Compound  Space group  Method  Remark  Result
rhombohedral sodium aluminum fluoride  R3  r2SCAN, for one domain at 0 K  -  absolute c-axis piezoelectric strain coefficient d_33 25.4 pC/N
cubic Zr-Rh-Bi compound ZrRhBi  F4̄3m  r2SCAN+rVV10  -  D_calc 10.29 g/cm3; signed distance to the hull of all other phases (positive above) -226 meV/atom; atomization energy per atom 5.62 eV/atom
CdCl2-type nickel(II) iodide  -  r2SCAN+rVV10  -  energy separation between the highest and second-highest valence bands at the VBM k-point 0.00 eV; smallest splitting between the lowest and next conduction bands near the conduction band minimum 0.18 eV; smallest energy separation to the next band among states near the valence band maximum 0.00 eV
rhombohedral magnesium manganese bromide (MgMnBr₄)  R3̄m  r2SCAN+U+rVV10  -  V/N 26.7 Å³/atom
orthorhombic sodium lead oxide (Na₂Pb₂O₅)  Cmcm  r²SCAN  -  K_0 80 GPa
orthorhombic NaAlSiS₄  I222  r²SCAN  -  maximum electromechanical coupling coefficient k_t² 2.3 %; maximum longitudinal piezoelectric strain coefficient 10.4 pC/N; piezoelectric coefficient e_33 along the direction of its maximum 0.27 C/m²; max. clamped-film piezoelectric constant e31,f 0.41 C/m²; maximum piezoelectric voltage constant g_33 123.3 mV m/N; max. harvester FoM e31,f²/ε 2.2 GPa
tetragonal Na₂Tl₂OBr₂  I4/mmm  r2SCAN, of the electrons alone, at long wavelengths  -  birefringence δ 0.053; refractive index n 2.039
Ca2HfP2Br2  R-3m  HSE  -  calculated E_g^dir 1.62 eV
orthorhombic tantalum selenide (TaSe₄)  Cccm  a learned potential  -  energy difference E_alt − E_crystal for the most stable alternative structure found by a search (both relaxed solely with a machine-learning potential) -33 meV/atom
Zr3PSBr3  P3m1  r2SCAN+rVV10  -  ΔE_f -1.59 eV/atom
spinel cadmium indate  Fd3̄m  r²SCAN  -  highest Γ-point phonon frequency without LO–TO splitting 602 cm⁻¹; frequency ω of the phonon with the highest infrared intensity 359 cm⁻¹; IR intensity ratio I_max/ΣI 83 %; band strength A of the most intense infrared absorption 3444 km/mol per formula unit; volume-normalized sum of all IR mode intensities 42.59 km/mol per Å³
hexagonal barium tin germanide (BaSnGe₄)  P6/mmm  r²SCAN  -  D_calc 6.20 g/cm3; signed distance to the hull of all other phases (positive above) 202 meV/atom; atomization energy per atom 3.60 eV/atom; DOS(E_F) 0.31 per eV per atom
orthorhombic LiSbS₂  Pna2₁  r2SCAN+rVV10  -  effective mass of electrons 0.39 m0
orthorhombic praseodymium oxyselenide  Amm2  r²SCAN  4f levels left out  calculated bandgap 2.72 eV
orthorhombic Li-La-Mg compound Li₂LaMg  Cmcm  r²SCAN  -  magnetic moment 0.00 μB/atom
NaZnP  P63/mmc  r²SCAN  -  clamped-ion dielectric permittivity ε(∞) 7.89; min. optical phonon freq. 65 cm⁻¹; maximum zone-center phonon frequency with LO-TO splitting 391 cm⁻¹; frequency ω for in-phase motion of sodium and its periodic copies 146 cm⁻¹